non-crystalline Bi–Al–Te–O (12.8 at.% Bi, 7 at.% Al, 16.8 at.% Te and 63.4 at.% O) was studied in r2SCAN+rVV10 (remark: a learned potential made the glass), where its electronic contribution to the dielectric constant equals 4.40 and its εs equals 22.2.
Within r2SCAN+rVV10, amorphous In16P12Te72 (remark: a learned potential made the glass) is found to have an electronic contribution to the dielectric constant of 15.0 and an εs of 32.5.
non-crystalline Bi–Pb–O (27.2 at.% Bi, 16 at.% Pb and 56.8 at.% O) was studied in r2SCAN+rVV10 (remark: a learned potential made the glass), where its electronic contribution to the dielectric constant equals 5.30 and its εs equals 25.7.
non-crystalline Hf–Mg–O (28.1 at.% Hf, 7.9 at.% Mg and 64 at.% O) was studied in r2SCAN+rVV10 (remark: a learned potential made the glass), where its electronic contribution to the dielectric constant equals 4.15 and its εs equals 18.1.
Within r2SCAN+rVV10, non-crystalline Ti–Bi–O (27.6 at.% Ti, 6.9 at.% Bi and 65.5 at.% O) (remark: a learned potential made the glass) is found to have an electronic contribution to the dielectric constant of 5.64 and an εs of 34.8.
non-crystalline Ta–Al–O (23.5 at.% Ta, 7 at.% Al and 69.4 at.% O) was studied in r2SCAN+rVV10 (remark: a learned potential made the glass), where its electronic contribution to the dielectric constant equals 3.80 and its εs equals 14.2.
amorphous Sb25Ge13Se37Te25 was studied in r2SCAN+rVV10 (remark: a learned potential made the glass), where its electronic contribution to the dielectric constant equals 11.7 and its εs equals 26.2.
Within r2SCAN+rVV10, amorphous Al55Hf45 oxide (remark: a learned potential made the glass) is found to have an electronic contribution to the dielectric constant of 3.57 and an εs of 13.7.
non-crystalline In–Sn–Ga–O (15.2 at.% In, 14.8 at.% Sn, 7 at.% Ga and 63 at.% O) was studied in r2SCAN+rVV10 (remark: a learned potential made the glass), where its electronic contribution to the dielectric constant equals 4.26 and its εs equals 15.4.
amorphous Si38Ca35B27 oxynitride with 19% N was studied in r2SCAN+rVV10 (remark: a learned potential made the glass), where its electronic contribution to the dielectric constant equals 2.85 and its εs equals 8.41.
Within r2SCAN+rVV10, amorphous Zr38Nb33Hf29 oxide (remark: a learned potential made the glass) is found to have an electronic contribution to the dielectric constant of 4.70 and an εs of 22.6.
Within r2SCAN+rVV10, non-crystalline Ta–Hf–Zr–O (16.5 at.% Ta, 7.6 at.% Hf, 6.4 at.% Zr and 69.4 at.% O) (remark: a learned potential made the glass) is found to have an electronic contribution to the dielectric constant of 4.34 and an εs of 21.0.